Relaxed structures from a DFT study of Sn on Ga's site at the perfect screw dislocation in GaAs (F-43m)

They can include metastable forms and reference structures, such as a clean host or a free molecule. Learned potentials proposed many of the starting structures, and made any amorphous part.

The defect in the dipole's cell (As288Ga287Sn, net moment 1 μB), relaxed in r2SCAN:
576
Lattice="21.2493 -19.6576 2.0034 20.655 19.6576 -2.0062 0 0 16.0337" pbc="T T T"
Ga 30.106 10.241 -0.97
As 27.772 9.485 -0.752
Ga 13.84 6.889 -0.676
As 13.844 9.342 -0.744
As 25.46 6.191 -0.564
Ga 16.157 10.177 -0.594
Ga 23.124 10.262 -0.565
As 16.155 12.632 -0.555
Ga 25.43 13.561 -0.589
As 18.511 6.123 -0.503
Ga 20.821 6.965 -0.487
As 20.812 9.42 -0.527
As 23.116 12.719 -0.502
Ga 18.463 13.475 -0.469
Ga 18.539 3.671 -0.361
As 18.44 15.928 -0.318
Ga 20.738 16.784 -0.29
Ga 40.735 0.4 0.031
Ga 29.884 0.608 -0.043
As 20.66 19.233 -0.021
Ga 5.791 0.484 0.115
As 25.686 -3.662 0.377
Ga 14.122 -2.954 0.381
As 5.689 2.923 0.387
Ga 35.984 3.607 0.436
Ga 28.004 -2.84 0.462
As 33.667 2.737 0.601
Ga 8.004 3.697 0.621
As 11.853 -3.88 0.694
As 8.01 6.162 0.733
As 30.406 -6.957 0.833
Ga 11.812 -6.295 0.774
Ga 31.29 6.959 0.905
As 10.337 9.401 0.982
As 31.292 9.416 0.983
As 9.46 -6.963 1.122
Ga 10.33 6.941 1.062
Ga 32.721 -6.173 1.182
As 32.717 -3.702 1.245
As 28.937 6.274 1.21
Ga 12.667 10.178 1.212
As 12.726 2.785 1.33
Ga 28.935 3.856 1.284
Ga 26.614 10.286 1.299
As 15.018 6.09 1.374
As 17.325 9.378 1.427
As 24.296 9.457 1.424
As 26.616 12.746 1.369
Ga 14.979 13.453 1.433
Ga 7.041 -2.766 1.53
Ga 15.03 3.633 1.519
As 21.99 6.157 1.526
Ga 17.332 6.923 1.476
Ga 24.3 7.002 1.451
Ga 19.637 10.218 1.478
As 19.626 12.672 1.53
Ga 21.935 13.515 1.526
As 4.741 -3.638 1.589
Ga 35.037 -2.931 1.58
As 26.657 2.912 1.567
As 10.711 -0.567 1.66
As 19.71 2.851 1.68
Ga 22.011 3.702 1.665
As 21.9 15.967 1.685
As 34.891 -0.49 1.923
Ga 12.944 0.37 1.917
Ga 26.57 0.446 1.856
As 17.499 -0.454 2.024
As 24.314 -0.401 1.964
Ga 2.282 0.439 2.009
Ga 19.79 0.404 1.97
Ga 37.215 0.366 2.012
As 6.958 -0.332 2.099
As 20.008 -16.808 2.299
Ga 22.31 -15.954 2.311
As 22.193 -3.694 2.284
Ga 17.569 -2.904 2.274
Ga 24.494 -2.841 2.32
As 22.284 -13.5 2.446
As 19.921 -6.99 2.441
Ga 22.231 -6.147 2.444
As 15.269 -3.752 2.403
As 37.163 2.808 2.394
Ga 4.534 3.732 2.409
Ga 17.626 -12.745 2.493
Ga 24.595 -12.663 2.518
As 17.619 -10.286 2.544
As 24.592 -10.206 2.546
Ga 19.933 -9.446 2.492
Ga 15.28 -6.205 2.539
As 15.309 -13.585 2.592
As 26.909 -6.911 2.601
As 29.272 -3.64 2.587
Ga 10.612 -2.913 2.613
Ga 26.905 -9.365 2.677
Sn 30.09 0.549 2.694
As 9.176 3.014 2.722
Ga 32.513 3.658 2.747
Ga 12.968 -9.475 2.761
As 12.97 -7.026 2.774
Ga 29.24 -6.106 2.776
As 32.484 6.117 2.839
Ga 30.113 10.247 3.043
Ga 9.076 0.609 3.069
As 11.523 6.109 3.135
As 33.917 -7.028 3.203
Ga 8.289 -6.097 3.192
As 30.142 3.092 3.249
Ga 11.524 3.642 3.229
Ga 31.592 -2.91 3.273
Ga 13.842 6.918 3.335
Ga 27.781 7.01 3.281
As 13.833 9.378 3.266
As 27.784 9.465 3.273
As 8.315 -3.627 3.365
As 25.468 6.188 3.448
Ga 16.152 10.192 3.413
Ga 23.12 10.255 3.444
Ga 25.425 13.552 3.412
As 18.503 6.112 3.503
Ga 20.814 6.959 3.52
As 20.808 9.414 3.48
As 16.144 12.647 3.45
As 23.113 12.71 3.503
Ga 18.454 13.485 3.54
As 36.214 -3.751 3.578
As 16.217 2.809 3.583
Ga 18.527 3.657 3.648
Ga 25.488 3.734 3.565
Ga 38.515 -2.905 3.701
Ga 3.544 -2.832 3.652
As 23.186 2.888 3.686
As 18.424 15.94 3.691
Ga 20.725 16.792 3.722
As 27.841 -0.368 3.844
As 38.444 -0.455 3.962
As 3.387 -0.393 3.994
As 20.961 -0.424 3.995
Ga 16.26 0.371 3.966
Ga 23.239 0.439 3.966
Ga 40.738 0.401 4.01
As 20.637 19.24 3.998
As 13.933 -0.483 4.068
Ga 33.848 0.324 4.07
Ga 5.653 0.441 4.078
As 23.48 -16.771 4.291
Ga 18.82 -16.002 4.333
As 18.737 -3.727 4.291
Ga 21.036 -2.873 4.261
As 31.649 -0.675 4.315
Ga 18.762 -6.181 4.44
As 25.695 -3.644 4.385
Ga 14.077 -2.927 4.388
Ga 28.012 -2.806 4.443
As 5.71 2.909 4.396
As 18.798 -13.545 4.477
As 25.762 -13.473 4.529
Ga 21.111 -12.7 4.459
As 21.104 -10.242 4.499
Ga 23.419 -9.402 4.534
As 16.454 -7.021 4.529
As 23.41 -6.944 4.473
Ga 35.971 3.617 4.466
Ga 14.154 -12.756 4.645
Ga 16.46 -9.475 4.566
Ga 25.726 -6.104 4.562
Ga 28.076 -12.652 4.699
As 14.149 -10.306 4.714
As 28.078 -10.2 4.704
As 11.744 -3.663 4.679
As 33.666 2.756 4.652
Ga 7.998 3.835 4.68
As 30.416 -6.962 4.848
Ga 11.759 -6.147 4.775
As 7.988 6.256 4.756
Ga 30.404 -9.417 4.934
Ga 31.288 6.936 4.918
As 10.34 9.415 4.991
As 31.289 9.398 4.988
As 9.451 -6.947 5.139
Ga 10.334 6.957 5.068
Ga 32.766 -6.271 5.204
As 28.966 6.154 5.241
As 32.788 -3.855 5.268
Ga 12.668 10.185 5.25
Ga 26.603 10.291 5.3
As 12.719 2.734 5.367
Ga 28.956 3.686 5.4
As 15.012 6.072 5.377
As 17.323 9.375 5.429
As 24.292 9.449 5.431
As 26.6 12.742 5.377
Ga 7.06 -2.808 5.504
Ga 15.027 3.608 5.534
As 21.985 6.156 5.532
Ga 17.326 6.916 5.482
Ga 24.296 6.992 5.46
Ga 19.637 10.218 5.482
As 19.63 12.675 5.531
Ga 14.982 13.449 5.456
Ga 21.941 13.521 5.529
As 4.746 -3.653 5.588
Ga 35.06 -2.944 5.601
As 26.64 2.92 5.589
Ga 9.039 0.556 5.674
As 19.71 2.85 5.683
Ga 22.013 3.704 5.667
As 21.911 15.976 5.684
Ga 19.777 0.4 5.942
Ga 26.756 0.485 5.878
As 17.496 -0.462 5.967
As 35.097 -0.499 5.979
As 6.832 -0.388 6.027
As 24.448 -0.382 5.981
Ga 37.346 0.365 6.03
Ga 12.847 0.328 6.131
Ga 2.276 0.44 6.052
As 20.003 -16.809 6.301
Ga 22.306 -15.96 6.313
As 22.211 -3.683 6.299
Ga 17.56 -2.91 6.267
Ga 24.516 -2.827 6.337
As 15.261 -3.762 6.383
As 37.189 2.806 6.399
Ga 4.53 3.731 6.389
As 22.286 -13.505 6.452
Ga 17.626 -12.739 6.507
Ga 24.598 -12.662 6.526
Ga 19.936 -9.44 6.504
As 19.928 -6.983 6.455
Ga 15.277 -6.215 6.534
Ga 22.24 -6.139 6.455
As 15.312 -13.578 6.616
As 17.622 -10.281 6.558
As 24.591 -10.207 6.553
As 26.907 -6.924 6.605
As 29.245 -3.64 6.59
Ga 12.962 -9.483 6.736
Ga 26.91 -9.383 6.679
As 12.959 -7.028 6.721
As 9.17 2.87 6.654
Ga 29.229 -6.1 6.777
Ga 10.609 -3.015 6.826
Ga 32.434 3.619 6.802
As 32.462 6.091 6.859
Ga 30.106 10.234 7.047
As 10.694 -0.59 7.083
As 11.508 6.102 7.137
Ga 8.267 -6.107 7.211
Ga 31.586 -2.973 7.19
As 31.698 -0.556 7.16
Ga 11.479 3.64 7.203
As 33.917 -7.022 7.267
Ga 13.84 6.888 7.339
Ga 27.773 7.02 7.251
As 13.845 9.34 7.269
As 27.776 9.467 7.261
As 8.271 -3.65 7.404
As 30.131 2.835 7.365
Ga 16.157 10.177 7.421
Ga 23.123 10.263 7.449
Ga 25.429 13.562 7.424
As 18.51 6.123 7.51
As 25.466 6.18 7.453
Ga 20.819 6.966 7.527
As 20.81 9.421 7.487
As 16.157 12.631 7.458
As 23.115 12.719 7.511
Ga 18.464 13.475 7.547
As 36.216 -3.757 7.609
As 16.24 2.814 7.597
Ga 25.481 3.725 7.606
Ga 38.513 -2.907 7.726
Ga 3.559 -2.822 7.652
As 23.175 2.887 7.691
Ga 18.538 3.671 7.652
As 18.442 15.929 7.696
Ga 20.74 16.786 7.725
Ga 23.228 0.436 7.933
As 38.451 -0.459 8.023
As 3.485 -0.38 8.006
As 20.931 -0.42 7.984
As 27.806 -0.389 7.975
Ga 33.816 0.313 7.988
Ga 16.423 0.379 7.965
Ga 40.731 0.402 8.044
As 20.663 19.234 7.991
As 14.183 -0.506 8.053
Ga 5.789 0.484 8.13
As 23.473 -16.767 8.301
Ga 18.831 -15.993 8.342
As 18.722 -3.721 8.295
Ga 21.023 -2.869 8.262
Ga 18.751 -6.177 8.447
As 25.699 -3.658 8.4
Ga 14.121 -2.955 8.397
As 5.688 2.924 8.402
As 18.808 -13.539 8.484
As 25.765 -13.471 8.539
Ga 21.117 -12.698 8.464
As 21.108 -10.243 8.506
Ga 23.421 -9.403 8.543
As 16.44 -7.016 8.538
As 23.411 -6.949 8.483
Ga 28.012 -2.812 8.48
Ga 30.006 0.53 8.458
Ga 35.985 3.616 8.461
Ga 16.447 -9.474 8.575
Ga 25.726 -6.112 8.568
As 33.686 2.744 8.649
Ga 8.003 3.696 8.636
Ga 14.13 -12.752 8.659
Ga 28.072 -12.63 8.742
As 14.125 -10.287 8.723
As 28.078 -10.181 8.729
As 11.852 -3.882 8.71
As 8.01 6.162 8.749
Ga 11.811 -6.297 8.79
Ga 30.411 -9.408 8.946
As 30.411 -6.944 8.853
Ga 31.287 6.956 8.922
As 10.338 9.399 8.998
As 31.292 9.414 9
As 9.459 -6.968 9.137
Ga 10.33 6.938 9.078
Ga 32.726 -6.162 9.226
As 28.94 6.258 9.235
Ga 12.672 10.163 9.23
As 32.718 -3.689 9.315
As 12.726 2.783 9.345
Ga 28.955 3.835 9.313
Ga 26.613 10.288 9.306
As 15.019 6.087 9.388
As 17.327 9.376 9.442
As 24.295 9.457 9.436
As 26.615 12.747 9.38
Ga 7.04 -2.766 9.545
Ga 15.03 3.631 9.534
As 21.988 6.157 9.539
Ga 17.332 6.921 9.491
Ga 24.299 7.001 9.462
Ga 19.638 10.217 9.493
As 19.628 12.671 9.545
Ga 14.989 13.44 9.454
Ga 21.936 13.515 9.541
As 4.739 -3.636 9.603
Ga 35.042 -2.936 9.616
As 26.664 2.907 9.597
As 10.71 -0.568 9.675
As 19.706 2.851 9.693
Ga 22.007 3.702 9.676
As 21.902 15.968 9.7
Ga 12.944 0.369 9.932
Ga 26.599 0.436 9.906
As 17.495 -0.454 10.034
As 34.958 -0.491 9.987
As 24.332 -0.397 9.993
Ga 2.284 0.44 10.023
Ga 19.786 0.404 9.976
As 6.957 -0.331 10.113
Ga 37.259 0.374 10.05
As 20.008 -16.806 10.312
Ga 22.31 -15.952 10.326
As 22.194 -3.692 10.3
Ga 17.568 -2.905 10.287
Ga 24.494 -2.837 10.335
As 15.268 -3.752 10.418
As 37.182 2.817 10.411
Ga 4.534 3.732 10.424
As 22.285 -13.498 10.462
Ga 17.629 -12.74 10.512
Ga 24.596 -12.661 10.534
Ga 19.934 -9.444 10.509
As 19.922 -6.988 10.458
Ga 22.232 -6.145 10.46
As 15.315 -13.579 10.613
As 17.621 -10.283 10.561
As 24.594 -10.203 10.563
As 26.913 -6.903 10.619
Ga 15.279 -6.206 10.555
As 29.268 -3.622 10.621
Ga 10.611 -2.913 10.629
Ga 26.908 -9.359 10.694
As 9.175 3.012 10.738
Ga 12.966 -9.476 10.777
As 12.969 -7.027 10.791
Ga 29.244 -6.094 10.796
Ga 32.485 3.653 10.764
As 32.478 6.115 10.858
Ga 29.983 0.643 11.002
Ga 9.075 0.608 11.084
Ga 30.111 10.253 11.055
As 33.93 -7.047 11.222
Ga 8.288 -6.097 11.206
Ga 11.524 3.639 11.245
As 11.524 6.105 11.151
As 30.128 3.048 11.29
Ga 27.771 7.031 11.282
As 13.839 9.365 11.283
As 27.779 9.481 11.283
As 8.314 -3.627 11.38
Ga 31.574 -2.917 11.357
Ga 13.845 6.908 11.352
Ga 16.157 10.183 11.431
Ga 25.426 13.553 11.426
As 18.503 6.112 11.519
As 25.462 6.194 11.46
Ga 20.814 6.958 11.534
As 20.808 9.413 11.495
Ga 23.121 10.255 11.458
As 16.153 12.637 11.47
As 23.114 12.71 11.518
As 36.233 -3.765 11.597
As 16.216 2.809 11.599
Ga 25.477 3.74 11.573
Ga 18.462 13.479 11.558
Ga 38.53 -2.909 11.722
Ga 3.545 -2.831 11.667
As 23.175 2.892 11.698
Ga 18.526 3.657 11.663
As 18.435 15.934 11.709
Ga 20.734 16.79 11.74
As 27.876 -0.334 11.909
As 38.479 -0.458 11.989
As 3.387 -0.393 12.01
As 20.94 -0.425 12.004
Ga 16.259 0.371 11.979
Ga 23.209 0.443 11.965
Ga 40.764 0.402 12.032
As 20.648 19.238 12.023
As 13.933 -0.483 12.083
Ga 5.654 0.441 12.094
Ga 33.915 0.367 12.09
As 23.481 -16.769 12.306
As 18.733 -3.728 12.307
Ga 21.03 -2.874 12.274
As 31.671 -0.565 12.311
Ga 18.834 -15.996 12.351
As 25.688 -3.64 12.402
Ga 14.077 -2.926 12.404
As 5.709 2.908 12.412
As 18.805 -13.54 12.494
As 25.762 -13.473 12.545
Ga 21.116 -12.696 12.476
As 21.106 -10.24 12.515
Ga 23.421 -9.4 12.55
As 16.452 -7.021 12.545
As 23.41 -6.942 12.489
Ga 18.76 -6.181 12.456
Ga 27.99 -2.771 12.458
Ga 35.997 3.636 12.477
Ga 16.459 -9.474 12.582
Ga 25.725 -6.1 12.577
Ga 14.149 -12.757 12.661
Ga 28.076 -12.654 12.715
As 14.147 -10.306 12.731
As 28.078 -10.202 12.72
As 11.744 -3.661 12.695
As 33.691 2.787 12.658
Ga 7.997 3.833 12.697
Ga 11.759 -6.145 12.79
As 7.988 6.254 12.773
Ga 30.405 -9.426 12.949
As 30.414 -6.971 12.862
Ga 31.282 6.952 12.923
As 10.341 9.408 13.007
As 31.288 9.41 13.004
Ga 10.335 6.952 13.085
As 9.451 -6.942 13.154
Ga 32.767 -6.302 13.212
As 32.808 -3.883 13.282
Ga 28.926 3.761 13.34
As 28.947 6.21 13.251
Ga 12.671 10.171 13.263
Ga 26.6 10.299 13.315
As 12.72 2.734 13.385
As 15.014 6.07 13.397
As 17.326 9.372 13.449
As 24.291 9.454 13.447
As 26.599 12.748 13.393
Ga 7.061 -2.808 13.52
As 21.983 6.159 13.548
Ga 17.329 6.914 13.501
Ga 24.293 6.998 13.472
Ga 19.639 10.215 13.501
Ga 14.987 13.44 13.47
Ga 21.944 13.519 13.548
As 4.746 -3.652 13.603
Ga 35.079 -2.963 13.613
As 26.628 2.934 13.595
Ga 15.028 3.607 13.553
As 19.633 12.671 13.551
Ga 9.04 0.556 13.69
As 19.706 2.851 13.7
Ga 22.007 3.706 13.681
As 21.914 15.974 13.704
Ga 26.667 0.489 13.845
As 17.489 -0.462 13.984
As 35.139 -0.511 13.972
As 6.832 -0.388 14.044
As 24.385 -0.382 13.988
Ga 19.767 0.402 13.955
Ga 37.384 0.373 14.048
Ga 12.849 0.329 14.148
Ga 2.284 0.439 14.073
As 20.013 -16.808 14.319
Ga 22.313 -15.959 14.331
As 22.201 -3.685 14.315
Ga 17.558 -2.909 14.283
Ga 24.501 -2.825 14.347
As 15.26 -3.76 14.4
As 37.199 2.81 14.412
Ga 4.532 3.729 14.408
As 22.289 -13.504 14.469
Ga 17.634 -12.732 14.522
Ga 24.599 -12.663 14.544
Ga 19.938 -9.438 14.52
As 19.926 -6.982 14.471
Ga 22.237 -6.14 14.471
As 15.32 -13.565 14.631
As 17.625 -10.276 14.574
As 24.589 -10.209 14.57
As 26.899 -6.931 14.621
Ga 15.277 -6.213 14.55
As 29.219 -3.663 14.594
Ga 26.908 -9.389 14.696
As 12.959 -7.024 14.738
As 9.17 2.87 14.671
Ga 12.962 -9.477 14.751
Ga 29.222 -6.123 14.794
Ga 10.61 -3.014 14.843
Ga 32.459 3.65 14.779
As 31.667 -0.604 14.875
As 32.46 6.113 14.865
As 10.695 -0.589 15.1
Ga 8.268 -6.104 15.228
Ga 31.555 -3.036 15.163
Ga 11.479 3.64 15.221
As 11.508 6.101 15.155
As 33.923 -7.038 15.274
As 30.11 2.953 15.308
Ga 27.761 7.044 15.267
As 8.272 -3.648 15.421
As 36.225 -3.766 15.624
As 16.241 2.815 15.617
Ga 25.473 3.737 15.607
Ga 38.521 -2.912 15.74
Ga 3.562 -2.825 15.671
As 23.17 2.892 15.707
As 27.709 -0.42 15.923
Ga 33.811 0.326 15.896
Ga 23.198 0.442 15.948
As 38.456 -0.465 16.045
As 3.489 -0.381 16.028
As 20.912 -0.421 16.003
Ga 16.425 0.38 15.986
As 14.185 -0.504 16.073
As 23.476 -16.768 16.321
As 18.719 -3.722 16.313
Ga 21.019 -2.869 16.28
Ga 18.842 -15.99 16.359
As 18.81 -13.538 16.5
Ga 21.12 -12.697 16.482
As 21.108 -10.243 16.523
As 23.408 -6.95 16.499
Ga 18.751 -6.177 16.464
As 25.764 -13.473 16.557
Ga 16.448 -9.471 16.592
Ga 23.421 -9.405 16.56
As 16.439 -7.014 16.555
Ga 25.723 -6.117 16.586
Ga 14.135 -12.744 16.672
As 14.126 -10.281 16.739
As 28.076 -10.185 16.746
Ga 28.072 -12.634 16.759
Ga 30.41 -9.418 16.961
